{"formula": "As-doped CdTe (F-43m, 9.0×10²⁰ cm⁻³, 6.25% of Te sites substituted)", "case": "periodic array of neutral dopants, at the undoped r2SCAN+rVV10 lattice, no spin-orbit coupling", "xc": "TASK on r²SCAN geometries", "remark": "not checked against measurements", "Fermi energy measured down from the top of the valence band in the dopant-free host with as many holes and a uniform neutralizing background [eV]": 0.198}
{"formula": "Zn-doped AlAs (F-43m, 6.8×10²⁰ cm⁻³, 3.12% of Al sites substituted)", "case": "periodic array of neutral dopants, at the undoped r2SCAN lattice, no spin-orbit coupling", "xc": "LAK on r²SCAN geometries", "remark": "not checked against measurements", "depth of the Fermi level below the VBM [eV]": 0.131, "height of the conduction-band minimum (CBM) above the Fermi energy [eV]": 2.239}
{"formula": "Na-doped CdTe (F-43m, 4.5×10²⁰ cm⁻³, 3.12% of Cd sites substituted)", "case": "periodic array of neutral dopants, at the undoped r2SCAN+rVV10 lattice, no spin-orbit coupling", "xc": "r2SCAN", "remark": "not checked against measurements", "distance of the Fermi level below the top of the valence band when as many holes are added to the undoped host's rigid bands [eV]": 0.126, "rigid-band density of states at the Fermi level of the undoped host at the same hole concentration [per eV per cm³]": 5.4e+21}
{"formula": "ZnTe (F-43m) with As on 6.25% of the Te sites (1.1×10²¹ cm⁻³)", "case": "periodic array of neutral dopants, at the undoped r2SCAN+rVV10 lattice, no spin-orbit coupling", "xc": "LAK on r²SCAN geometries", "remark": "not checked against measurements", "distance of the Fermi level below the top of the valence band when as many holes are added to the undoped host's rigid bands [eV]": 0.252, "rigid-band density of states at the Fermi level of the undoped host at the same hole concentration [per eV per cm³]": 7e+21}
{"formula": "bulk InP (F-43m) in which Hg substitutes for 6.25% of the In (N_Hg = 1.2×10²¹ cm⁻³)", "case": "periodic array of neutral dopants, at the undoped r2SCAN+rVV10 lattice, no spin-orbit coupling", "xc": "LAK on r²SCAN geometries", "remark": "not checked against measurements", "distance of the Fermi level below the top of the valence band when as many holes are added to the undoped host's rigid bands [eV]": 0.258, "rigid-band density of states at the Fermi level of the undoped host at the same hole concentration [per eV per cm³]": 7.5e+21}
{"formula": "BP (F-43m) with C on 3.12% of the P sites (1.3×10²¹ cm⁻³)", "case": "periodic array of neutral dopants, at the undoped r2SCAN lattice, no spin-orbit coupling", "xc": "r2SCAN", "remark": "not checked against measurements", "Fermi energy measured down from the top of the valence band in the dopant-free host with as many holes and a uniform neutralizing background [eV]": 0.357}
{"formula": "Cd-doped AlSb (F-43m, 5.4×10²⁰ cm⁻³, 3.12% of Al sites substituted)", "case": "periodic array of neutral dopants, at the undoped r2SCAN+rVV10 lattice, no spin-orbit coupling", "xc": "r2SCAN", "remark": "not checked against measurements", "distance of the Fermi level below the top of the valence band when as many holes are added to the undoped host's rigid bands [eV]": 0.174, "rigid-band density of states at the Fermi level of the undoped host at the same hole concentration [per eV per cm³]": 4.7e+21}
{"formula": "bulk AlSb (F-43m) in which Si substitutes for 6.25% of the Sb (N_Si = 1.1×10²¹ cm⁻³)", "case": "periodic array of neutral dopants, at the undoped r2SCAN+rVV10 lattice, no spin-orbit coupling", "xc": "r2SCAN", "remark": "not checked against measurements", "distance of the Fermi level below the top of the valence band when as many holes are added to the undoped host's rigid bands [eV]": 0.272, "rigid-band density of states at the Fermi level of the undoped host at the same hole concentration [per eV per cm³]": 6.2e+21}
{"formula": "Mg-doped InSb (F-43m, 2.3×10²⁰ cm⁻³, 1.56% of In sites substituted)", "case": "periodic array of neutral dopants, at the undoped r2SCAN+rVV10 lattice, no spin-orbit coupling", "xc": "r2SCAN", "remark": "not checked against measurements", "Fermi energy measured down from the top of the valence band in the dopant-free host with as many holes and a uniform neutralizing background [eV]": 0.127}
{"formula": "Be-doped AlAs (F-43m, 3.4×10²⁰ cm⁻³, 1.56% of Al sites substituted)", "case": "periodic array of neutral dopants, at the undoped r2SCAN lattice, no spin-orbit coupling", "xc": "TASK on r²SCAN geometries", "remark": "not checked against measurements", "depth of the Fermi level below the VBM [eV]": 0.090, "height of the conduction-band minimum (CBM) above the Fermi energy [eV]": 2.517}
{"formula": "P-doped CdTe (F-43m, 2.3×10²⁰ cm⁻³, 1.56% of Te sites substituted)", "case": "periodic array of neutral dopants, at the undoped r2SCAN+rVV10 lattice, no spin-orbit coupling", "xc": "TASK on r²SCAN geometries", "remark": "not checked against measurements", "depth of the Fermi level below the VBM [eV]": 0.078, "height of the conduction-band minimum (CBM) above the Fermi energy [eV]": 2.034}
{"formula": "bulk BAs (F-43m) in which C substitutes for 3.12% of the As (N_C = 1.1×10²¹ cm⁻³)", "case": "periodic array of neutral dopants, at the undoped r2SCAN lattice, no spin-orbit coupling", "xc": "TASK on r²SCAN geometries", "remark": "not checked against measurements", "distance of the Fermi level below the top of the valence band when as many holes are added to the undoped host's rigid bands [eV]": 0.440, "rigid-band density of states at the Fermi level of the undoped host at the same hole concentration [per eV per cm³]": 4.2e+21}
{"formula": "C-doped GaP (F-43m, 3.9×10²⁰ cm⁻³, 1.56% of P sites substituted)", "case": "periodic array of neutral dopants, at the undoped r2SCAN lattice, no spin-orbit coupling", "xc": "LAK on r²SCAN geometries", "remark": "not checked against measurements", "distance of the Fermi level below the top of the valence band when as many holes are added to the undoped host's rigid bands [eV]": 0.132, "rigid-band density of states at the Fermi level of the undoped host at the same hole concentration [per eV per cm³]": 4.5e+21}
{"formula": "N-doped CdTe (F-43m, 4.5×10²⁰ cm⁻³, 3.12% of Te sites substituted)", "case": "periodic array of neutral dopants, at the undoped r2SCAN+rVV10 lattice, no spin-orbit coupling", "xc": "LAK on r²SCAN geometries", "remark": "not checked against measurements", "depth of the Fermi level below the VBM [eV]": 0.110, "height of the conduction-band minimum (CBM) above the Fermi energy [eV]": 1.282}
{"formula": "Zn-doped InSb (F-43m, 4.5×10²⁰ cm⁻³, 3.12% of In sites substituted)", "case": "periodic array of neutral dopants, at the undoped r2SCAN+rVV10 lattice, no spin-orbit coupling", "xc": "TASK on r²SCAN geometries", "remark": "not checked against measurements", "depth of the Fermi level below the VBM [eV]": 0.207, "height of the conduction-band minimum (CBM) above the Fermi energy [eV]": 0.632}